Calculated properties

When MnFe2Pd4Pt5 [Pmm2] is calculated with DFT (LDA), the mean density of states in a window of roughly ±0.4 eV centred on E_F is 0.961 states/eV per atom, the spin polarization near the Fermi level is -23.64 % and the max. atomic spin moment m_s is 3.607 μ_B.

When ordered In0.5GaAl0.5O3 [R3] (uniaxially strained by -3% along [11-20]) is calculated with HSE06@PBE, the theoretical energy gap is 4.38 eV.

We ran DFT (LDA) on Ba4Bi3 [I-43d] (on the lattice of Sr4Bi3) and found that its mean nearest-neighbour distance is 3.364 angstrom and its avg. NN distance at the Ba site (9 neighbors) is 3.537 angstrom.

When LiNbO3-type zinc metastannate is calculated with DFT-PBE, the mean atomic volume is 11.7 Å³/atom.